Relaxed structures from a DFT study of these cases:
- interstitial N in Zr3Al (Pm-3m)
- interstitial N next to a vacancy of Zr in Zr3Al (Pm-3m)
- interstitial N next to a vacancy of Al in Zr3Al (Pm-3m)

They can include metastable forms and reference structures, such as a clean host or a free molecule. Learned potentials proposed many of the starting structures, and made any amorphous part.

A periodic cell (Al54NZr162), relaxed in r2SCAN:
217
Lattice="13.1357 0 13.1357 0 13.1357 13.1357 -13.1357 0 13.1357" pbc="T T T"
Zr 2.189 2.189 4.42
Zr -6.568 0 6.568
Zr -4.382 2.189 6.571
Zr -0.011 2.189 6.583
Zr 4.389 2.189 6.583
Zr 2.189 4.389 6.583
Zr 2.189 2.189 8.748
Zr -6.565 2.189 8.754
Zr -2.192 2.189 8.76
Zr 6.571 2.189 8.76
Al -4.379 4.38 8.757
Al -0.002 4.381 8.761
Al 4.381 4.381 8.761
Zr -2.19 6.569 8.758
Zr 2.189 6.571 8.76
Al -0.001 8.757 8.757
Zr -2.189 0 10.947
Zr 2.189 0 10.946
Zr 6.568 0 10.947
Zr -4.376 2.189 10.943
Zr 0 2.189 10.946
Zr 4.378 2.189 10.946
Zr 8.754 2.189 10.944
Zr -2.189 4.379 10.947
Zr 2.189 4.378 10.946
Zr 6.568 4.379 10.947
Zr -4.377 6.569 10.945
Zr 0 6.568 10.947
Zr 4.379 6.568 10.947
Zr -2.19 8.756 10.945
Zr 2.189 8.754 10.944
Al 0 0 13.136
Al 4.378 0 13.136
Zr -6.553 2.189 13.125
Zr -2.19 2.189 13.136
Zr 2.189 2.189 13.136
Zr 6.569 2.189 13.136
Zr 10.932 2.189 13.125
Al -4.374 4.381 13.134
Al 0 4.378 13.136
Al 4.378 4.378 13.136
Al 8.753 4.381 13.134
Zr -2.189 6.568 13.136
Zr 2.189 6.569 13.136
Zr 6.568 6.568 13.136
Al -4.379 8.757 13.134
Al -0.002 8.753 13.134
Al 4.381 8.753 13.134
Zr 2.189 10.932 13.125
Zr -2.19 0 15.325
Zr 2.189 0 15.325
Zr 6.569 0 15.325
N -10.946 2.189 15.325
Zr -8.716 2.189 15.325
Zr -4.388 2.189 15.325
Zr 0 2.189 15.325
Zr 4.378 2.189 15.325
Zr 8.767 2.189 15.325
Zr 13.094 2.189 15.325
Zr -6.553 4.389 15.325
Zr -2.19 4.378 15.325
Zr 2.189 4.378 15.325
Zr 6.569 4.378 15.325
Zr 10.932 4.389 15.325
Zr -4.376 6.571 15.325
Zr 0 6.569 15.325
Zr 4.378 6.569 15.325
Zr 8.754 6.571 15.325
Zr -6.565 8.76 15.325
Zr -2.192 8.754 15.325
Zr 2.189 8.767 15.325
Zr 6.571 8.754 15.325
Zr -4.382 10.943 15.325
Zr -0.011 10.932 15.325
Zr 4.389 10.932 15.325
Zr 2.189 13.094 15.325
Al 0 0 17.514
Al 4.378 0 17.514
Zr -6.553 2.189 17.525
Zr -2.19 2.189 17.514
Zr 2.189 2.189 17.514
Zr 6.569 2.189 17.514
Zr 10.932 2.189 17.525
Al -8.754 4.382 17.518
Al -4.374 4.381 17.516
Al 0 4.378 17.514
Al 4.378 4.378 17.514
Al 8.753 4.381 17.516
Al 13.132 4.382 17.518
Zr -6.563 6.573 17.522
Zr -2.189 6.568 17.514
Zr 2.189 6.569 17.514
Zr 6.568 6.568 17.514
Zr 10.941 6.573 17.522
Al -8.755 8.761 17.516
Al -4.379 8.757 17.516
Al -0.002 8.753 17.516
Al 4.381 8.753 17.516
Al 8.757 8.757 17.516
Zr -6.568 10.947 17.514
Zr -2.194 10.941 17.522
Zr 2.189 10.932 17.525
Zr 6.573 10.941 17.522
Al -4.383 13.134 17.516
Al -0.004 13.132 17.518
Al 4.382 13.132 17.518
Zr -2.189 0 19.703
Zr 2.189 0 19.705
Zr -4.376 2.189 19.707
Zr 0 2.189 19.705
Zr 4.378 2.189 19.705
Zr -6.563 4.386 19.709
Zr -2.189 4.379 19.703
Zr 2.189 4.378 19.705
Zr 6.568 4.379 19.703
Zr 10.941 4.386 19.709
Zr -8.75 6.573 19.709
Zr -4.377 6.569 19.705
Zr 0 6.568 19.703
Zr 4.379 6.568 19.703
Zr 8.756 6.569 19.705
Zr 13.128 6.573 19.709
Zr -10.946 8.76 19.707
Zr -6.567 8.758 19.705
Zr -2.19 8.756 19.705
Zr 2.189 8.754 19.707
Zr 6.569 8.756 19.705
Zr 10.945 8.758 19.705
Zr -8.757 10.947 19.703
Zr -4.38 10.945 19.705
Zr -0.007 10.941 19.709
Zr 4.386 10.941 19.709
Zr 8.758 10.945 19.705
Zr -2.194 13.128 19.709
Zr 2.189 13.125 19.718
Zr 6.573 13.128 19.709
Zr -2.192 2.189 21.89
Zr 2.189 2.189 21.902
Al -4.379 4.38 21.893
Al -0.002 4.381 21.889
Al 4.381 4.381 21.889
Zr -6.567 6.569 21.894
Zr -2.19 6.569 21.892
Zr 2.189 6.571 21.89
Zr 6.569 6.569 21.892
Al -8.756 8.757 21.893
Al -4.379 8.757 21.893
Al -0.001 8.757 21.893
Al 4.38 8.757 21.893
Al 8.757 8.757 21.893
Zr -10.946 10.943 21.89
Zr -6.567 10.945 21.892
Zr -2.19 10.945 21.894
Zr 2.189 10.943 21.896
Zr 6.569 10.945 21.894
Zr 10.945 10.945 21.892
Al -8.755 13.134 21.889
Al -4.379 13.134 21.893
Al -0.002 13.134 21.897
Al 4.381 13.134 21.897
Al 8.757 13.134 21.893
Zr -0.011 2.189 24.067
Zr 4.389 2.189 24.067
Zr -2.194 4.386 24.077
Zr 2.189 4.389 24.067
Zr 6.573 4.386 24.077
Zr -4.38 6.569 24.081
Zr -0.007 6.573 24.077
Zr 4.386 6.573 24.077
Zr -6.567 8.756 24.081
Zr -2.19 8.758 24.081
Zr 2.189 8.76 24.079
Zr 6.569 8.758 24.081
Zr -8.75 10.941 24.077
Zr -4.377 10.945 24.081
Zr 0 10.947 24.082
Zr 4.379 10.947 24.082
Zr 8.756 10.945 24.081
Zr 13.128 10.941 24.077
Zr -6.563 13.128 24.077
Zr 10.941 13.128 24.077
Zr 2.189 2.189 26.23
Al -0.004 4.382 26.268
Al 4.382 4.382 26.268
Zr -2.194 6.573 26.264
Zr 2.189 6.583 26.261
Zr 6.573 6.573 26.264
Al -4.379 8.757 26.27
Al -0.002 8.761 26.269
Al 4.381 8.761 26.269
Zr -6.563 10.941 26.264
Zr -2.189 10.947 26.271
Zr 2.189 10.946 26.272
Zr 6.568 10.947 26.271
Zr 10.941 10.941 26.264
Al -8.754 13.132 26.268
Al -4.374 13.134 26.269
Al 8.753 13.134 26.269
Al 13.132 13.132 26.268
Zr 2.189 4.42 28.461
Zr -0.011 6.583 28.461
Zr 4.389 6.583 28.461
Zr 2.189 8.748 28.461
Zr -2.192 8.76 28.461
Zr -4.376 10.943 28.461
Zr 0 10.946 28.461
Zr 4.378 10.946 28.461
Zr -6.553 13.125 28.461
Zr 10.932 13.125 28.461
Zr 2.189 10.946 30.65
Zr 2.189 6.583 30.661
Al -0.002 8.761 30.652
Zr -2.189 10.947 30.65
Al -4.374 13.134 30.652
Zr 0 10.947 32.839
Al -0.002 13.134 35.024
Zr 2.189 13.125 37.203

A periodic cell (Al54NZr161), relaxed in r2SCAN:
216
Lattice="13.1357 0 13.1357 0 13.1357 13.1357 -13.1357 0 13.1357" pbc="T T T"
Zr -2.126 0.034 2.189
Zr 2.075 0.024 2.189
Zr -2.126 2.189 4.345
Al -4.335 0.011 4.368
Al 4.34 0.013 4.365
Zr 2.075 2.189 4.354
Al -0.001 4.424 4.424
Zr 6.557 -0.001 6.57
Zr -4.337 2.189 6.556
Zr -0.027 2.189 6.63
Zr 4.363 2.189 6.57
Zr -2.185 4.386 6.57
Zr 2.173 4.381 6.588
Al -4.378 0.001 8.755
Al 4.379 0.002 8.76
Al 8.757 0.001 8.759
Zr -2.195 2.189 8.781
Zr 2.187 2.189 8.762
Zr 6.568 2.189 8.761
Al -4.378 4.377 8.755
Al -0.003 4.387 8.77
Al 4.379 4.377 8.76
Zr 2.197 6.569 8.767
Al -0.001 8.757 8.757
Zr -6.578 -0.001 10.944
Zr -4.386 2.189 10.947
Zr -4.379 6.567 10.947
Zr -0.007 6.569 10.945
Zr 2.197 8.747 10.945
Zr -2.192 0 10.953
Zr 6.577 0.009 10.952
Zr 0.006 2.189 10.956
Zr 4.377 2.189 10.95
Zr -2.192 4.378 10.953
Zr 2.192 4.382 10.952
Zr 6.577 4.37 10.952
Zr 4.395 6.561 10.953
Al -8.795 0.013 13.149
Al 0 0.002 13.137
Al 4.389 0.003 13.139
Al 8.801 0.011 13.147
Zr -6.558 2.189 13.128
Zr -2.193 2.189 13.135
Zr 2.194 2.189 13.142
Zr 6.588 2.189 13.133
Al -4.383 4.38 13.134
Al 0 4.377 13.137
Al 4.389 4.375 13.139
Zr -2.192 6.561 13.136
Zr 2.192 6.562 13.132
Zr 6.577 6.563 13.145
Al -0.003 8.744 13.127
Al -4.378 8.759 13.137
Al 4.379 8.754 13.137
Zr -2.185 10.944 13.129
Zr 2.173 10.926 13.133
Al -0.001 13.091 13.091
Zr -2.193 -0.001 15.325
Zr 2.194 0.006 15.325
N -10.992 2.189 15.325
Zr -8.709 2.189 15.325
Zr -4.39 2.189 15.325
Zr -0.006 2.189 15.325
Zr 4.4 2.189 15.325
Zr 8.783 2.189 15.325
Zr -6.558 4.386 15.325
Zr -2.193 4.379 15.325
Zr 2.194 4.372 15.325
Zr 6.588 4.381 15.325
Zr -4.386 6.567 15.325
Zr 0.006 6.559 15.325
Zr 4.377 6.564 15.325
Zr -2.195 8.733 15.325
Zr 2.187 8.753 15.325
Zr 6.568 8.753 15.325
Zr -0.027 10.884 15.325
Zr 4.363 10.944 15.325
Zr -4.337 10.958 15.325
Al 0 0.002 17.513
Al 4.389 0.003 17.511
Zr -6.558 2.189 17.522
Zr -2.193 2.189 17.515
Zr 2.194 2.189 17.508
Zr 6.588 2.189 17.517
Al -8.795 4.365 17.501
Al -4.383 4.38 17.516
Al 0 4.377 17.513
Al 4.389 4.375 17.511
Al 8.801 4.368 17.503
Zr -6.578 6.57 17.515
Zr -2.192 6.561 17.514
Zr 2.192 6.562 17.518
Zr 6.577 6.563 17.505
Zr 10.951 6.57 17.521
Al -0.003 8.744 17.523
Al -4.378 8.759 17.513
Al 4.379 8.754 17.513
Al 8.757 8.755 17.513
Zr -2.185 10.944 17.521
Zr 2.173 10.926 17.517
Zr 6.557 10.944 17.515
Al -0.001 13.091 17.559
Zr -2.192 0 19.697
Zr 6.577 0.009 19.698
Zr -4.386 2.189 19.703
Zr 0.006 2.189 19.694
Zr 4.377 2.189 19.7
Zr -6.578 4.38 19.706
Zr -2.192 4.378 19.697
Zr 2.192 4.382 19.698
Zr 6.577 4.37 19.698
Zr -13.127 6.597 19.732
Zr -8.763 6.565 19.7
Zr -4.379 6.567 19.703
Zr -0.007 6.569 19.705
Zr 4.395 6.561 19.697
Zr 8.751 6.564 19.699
Zr 2.197 8.747 19.705
Zr -10.939 8.767 19.705
Zr -6.57 8.754 19.699
Zr -2.199 8.757 19.705
Zr 6.565 8.76 19.699
Zr 10.937 8.758 19.705
Zr 0.008 10.918 19.732
Zr 4.373 10.95 19.7
Zr 8.756 10.947 19.703
Zr -8.741 10.953 19.697
Zr -4.385 10.951 19.699
Zr -2.185 13.129 19.706
Zr 2.173 13.133 19.724
Al 4.379 0.002 21.89
Zr -2.195 2.189 21.869
Zr 2.187 2.189 21.888
Zr 6.568 2.189 21.889
Al -4.378 4.377 21.895
Al -0.003 4.387 21.88
Al 4.379 4.377 21.89
Zr -6.57 6.563 21.89
Zr -2.199 6.569 21.892
Zr 2.197 6.569 21.883
Zr 6.565 6.563 21.896
Zr 10.937 6.569 21.893
Al -8.752 8.757 21.893
Al -4.386 8.757 21.893
Al -0.001 8.757 21.893
Al 4.384 8.757 21.893
Al 8.75 8.757 21.893
Zr -10.939 10.945 21.883
Zr -2.199 10.945 21.893
Zr 2.197 10.945 21.903
Zr 10.937 10.945 21.892
Zr -6.57 10.951 21.896
Zr 6.565 10.951 21.89
Al -0.003 13.127 21.906
Zr -0.027 2.189 24.02
Zr -4.337 2.189 24.094
Zr 4.363 2.189 24.08
Zr -2.185 4.386 24.08
Zr 2.173 4.381 24.062
Zr 6.557 4.38 24.08
Zr -4.385 6.564 24.086
Zr 0.008 6.597 24.053
Zr 4.373 6.565 24.085
Zr -6.57 8.76 24.087
Zr -2.199 8.758 24.081
Zr 2.197 8.767 24.081
Zr 6.565 8.754 24.087
Zr 10.937 8.757 24.081
Zr -13.127 10.918 24.053
Zr -8.763 10.95 24.085
Zr -4.379 10.947 24.083
Zr -0.007 10.945 24.081
Zr 4.395 10.953 24.089
Zr 8.751 10.951 24.086
Zr 2.192 13.132 24.088
Zr 10.951 13.129 24.08
Al -0.001 4.424 26.226
Zr -2.126 2.189 26.305
Zr 2.075 2.189 26.296
Al -4.335 4.368 26.282
Al 4.34 4.365 26.285
Zr -2.185 6.57 26.264
Zr 2.173 6.588 26.269
Zr 6.557 6.57 26.27
Al -4.378 8.755 26.273
Al -0.003 8.77 26.263
Al 4.379 8.76 26.273
Zr -6.578 10.944 26.27
Zr -2.192 10.953 26.272
Zr 2.192 10.952 26.268
Zr 6.577 10.952 26.28
Al -4.383 13.134 26.27
Zr -2.126 4.345 28.461
Zr 2.075 4.354 28.461
Zr -4.337 6.556 28.461
Zr -0.027 6.63 28.461
Zr 4.363 6.57 28.461
Zr -2.195 8.781 28.461
Zr 2.187 8.762 28.461
Zr 6.568 8.761 28.461
Zr -4.386 10.947 28.461
Zr 0.006 10.956 28.461
Zr 4.377 10.95 28.461
Zr -6.558 13.128 28.461
Zr 6.588 13.133 28.461
Al 4.379 8.76 30.649
Zr -2.192 10.953 30.65
Zr 6.577 10.952 30.641
Zr 2.173 6.588 30.653
Al -0.003 8.77 30.659
Zr 2.192 10.952 30.654
Al -4.383 13.134 30.651
Zr -0.007 10.945 32.841
Zr 2.192 13.132 32.833
Al -0.003 13.127 35.016
Zr 2.173 13.133 37.198

A periodic cell (Al53NZr162), relaxed in r2SCAN:
216
Lattice="13.1357 0 13.1357 0 13.1357 13.1357 -13.1357 0 13.1357" pbc="T T T"
Zr 0 2.216 2.22
Zr -2.187 2.191 4.383
Zr 2.187 2.191 4.383
Al 0 4.373 4.372
Zr -4.378 2.192 6.575
Zr 0 2.185 6.574
Zr 4.378 2.192 6.575
Zr -2.188 4.376 6.57
Zr 2.188 4.376 6.57
Al -4.378 0.001 8.758
Al 0 0 8.756
Al 4.378 0.001 8.758
Zr -6.561 2.192 8.758
Zr -2.189 2.189 8.759
Zr 2.189 2.189 8.759
Zr 6.561 2.192 8.758
Al -4.378 4.379 8.758
Al 0 4.379 8.757
Al 4.378 4.379 8.758
Zr -2.186 6.564 8.752
Zr 2.186 6.564 8.752
Zr -2.188 0.001 10.948
Zr 2.188 0.001 10.948
Zr -8.753 2.191 10.949
Zr -4.376 2.189 10.947
Zr 0 2.192 10.949
Zr 4.376 2.189 10.947
Zr 8.753 2.191 10.949
Zr -6.566 4.376 10.948
Zr -2.186 4.382 10.95
Zr 2.186 4.382 10.95
Zr 6.566 4.376 10.948
Zr -4.383 6.564 10.95
Zr 0 6.574 10.948
Zr 4.383 6.564 10.95
Zr 0 10.946 10.954
Al -4.379 0 13.136
Al 0 0.002 13.136
Al 4.379 0 13.136
Zr -10.916 2.216 13.136
Zr -6.561 2.185 13.136
Zr -2.187 2.192 13.136
Zr 2.187 2.192 13.136
Zr 6.561 2.185 13.136
Zr 10.916 2.216 13.136
Al -8.763 4.373 13.136
Al -4.378 4.379 13.136
Al 0 4.392 13.136
Al 4.378 4.379 13.136
Al 8.763 4.373 13.136
Zr -2.188 6.574 13.136
Zr 2.188 6.574 13.136
Al 0 8.76 13.136
N 0 10.777 13.136
Zr -2.181 10.946 13.136
Zr 2.181 10.946 13.136
Zr -2.188 0.001 15.323
Zr 2.188 0.001 15.323
Zr -8.753 2.191 15.322
Zr -4.376 2.189 15.325
Zr 0 2.192 15.323
Zr 4.376 2.189 15.325
Zr 8.753 2.191 15.322
Zr -6.566 4.376 15.324
Zr -2.186 4.382 15.322
Zr 2.186 4.382 15.322
Zr 6.566 4.376 15.324
Zr -8.758 6.569 15.326
Zr -4.383 6.564 15.322
Zr 0 6.574 15.323
Zr 4.383 6.564 15.322
Zr 8.758 6.569 15.326
Zr -4.386 10.947 15.342
Zr 0 10.946 15.317
Zr 4.386 10.947 15.342
Zr -10.882 0.013 15.389
Zr 10.882 0.013 15.389
Zr -2.237 8.731 15.373
Zr 2.237 8.731 15.373
Al -8.751 0.004 17.52
Al -4.378 0.001 17.513
Al 0 0 17.515
Al 4.378 0.001 17.513
Al 8.751 0.004 17.52
Zr -6.561 2.192 17.514
Zr -2.189 2.189 17.512
Zr 2.189 2.189 17.512
Zr 6.561 2.192 17.514
Al -8.76 4.374 17.511
Al -4.378 4.379 17.514
Al 0 4.379 17.514
Al 4.378 4.379 17.514
Al 8.76 4.374 17.511
Zr -10.945 6.569 17.513
Zr -6.575 6.565 17.514
Zr -2.186 6.564 17.519
Zr 2.186 6.564 17.519
Zr 6.575 6.565 17.514
Zr 10.945 6.569 17.513
Al -8.759 8.756 17.513
Al -4.387 8.754 17.523
Al 0 8.764 17.512
Al 4.387 8.754 17.523
Al 8.759 8.756 17.513
Zr -6.575 10.946 17.519
Zr -2.206 10.947 17.522
Zr 2.206 10.947 17.522
Zr 6.575 10.946 17.519
Al 0 13.134 17.48
Zr -6.568 0.005 19.704
Zr 6.568 0.005 19.704
Zr -4.378 2.192 19.697
Zr 0 2.185 19.697
Zr 4.378 2.192 19.697
Zr -6.568 4.378 19.704
Zr -2.188 4.376 19.702
Zr 2.188 4.376 19.702
Zr 6.568 4.378 19.704
Zr -8.758 6.565 19.696
Zr -4.378 6.565 19.711
Zr 0 6.568 19.71
Zr 4.378 6.565 19.711
Zr 8.758 6.565 19.696
Zr -6.568 8.749 19.704
Zr 6.568 8.749 19.704
Zr -2.189 8.758 19.706
Zr 2.189 8.758 19.706
Zr -8.752 10.946 19.696
Zr -4.384 10.946 19.711
Zr 4.384 10.946 19.711
Zr 8.752 10.946 19.696
Zr 0 10.95 19.708
Zr -2.186 13.133 19.708
Zr 2.186 13.133 19.708
Al -4.385 0.004 21.887
Al 4.385 0.004 21.887
Zr -2.187 2.191 21.889
Zr 2.187 2.191 21.889
Al -4.376 4.374 21.896
Al 0 4.373 21.899
Al 4.376 4.374 21.896
Zr -6.561 6.565 21.894
Zr -2.191 6.569 21.894
Zr 2.191 6.569 21.894
Zr 6.561 6.565 21.894
Al -8.749 8.754 21.884
Al -4.377 8.756 21.894
Al 0 8.757 21.892
Al 4.377 8.756 21.894
Al 8.749 8.754 21.884
Zr -10.93 10.947 21.885
Zr -6.561 10.946 21.888
Zr -2.189 10.947 21.893
Zr 2.189 10.947 21.893
Zr 6.561 10.946 21.888
Zr 10.93 10.947 21.885
Zr -2.253 0.013 24.018
Zr 2.253 0.013 24.018
Zr -10.899 8.731 24.035
Zr 10.899 8.731 24.035
Zr 0 2.216 24.051
Zr -2.186 4.377 24.085
Zr 2.186 4.377 24.085
Zr -4.378 6.569 24.081
Zr 0 6.57 24.088
Zr 4.378 6.569 24.081
Zr -6.566 8.758 24.082
Zr -2.187 8.756 24.084
Zr 2.187 8.756 24.084
Zr 6.566 8.758 24.082
Zr -8.75 10.947 24.065
Zr -4.378 10.947 24.083
Zr 0 10.947 24.084
Zr 4.378 10.947 24.083
Zr 8.75 10.947 24.065
Zr -6.564 13.133 24.086
Zr 6.564 13.133 24.086
Al 0 4.338 26.271
Zr -6.561 6.568 26.271
Zr -2.183 6.57 26.271
Zr 2.183 6.57 26.271
Zr 6.561 6.568 26.271
Al -8.759 8.764 26.271
Al -4.379 8.757 26.271
Al 0 8.756 26.271
Al 4.379 8.757 26.271
Al 8.759 8.764 26.271
Zr -2.188 10.947 26.271
Zr 2.188 10.947 26.271
Zr -6.563 10.95 26.271
Zr 6.563 10.95 26.271
Al -8.792 13.134 26.271
Al 8.792 13.134 26.271
Zr -2.186 4.377 28.458
Zr 2.186 4.377 28.458
Zr 0 6.57 28.454
Zr -6.566 8.758 28.46
Zr -2.187 8.756 28.459
Zr 2.187 8.756 28.459
Zr 6.566 8.758 28.46
Zr -4.378 10.947 28.46
Zr 0 10.947 28.459
Zr 4.378 10.947 28.46
Zr -6.564 13.133 28.457
Zr 6.564 13.133 28.457
Zr -2.189 10.947 30.65
Zr 2.189 10.947 30.65
Al 0 8.757 30.651
Zr 0 6.568 32.833
Zr -2.189 8.758 32.837
Zr 2.189 8.758 32.837
Zr 0 10.95 32.835
Zr -2.186 13.133 32.835
Zr 2.186 13.133 32.835
Al 0 8.764 35.031
Al 0 13.134 35.063
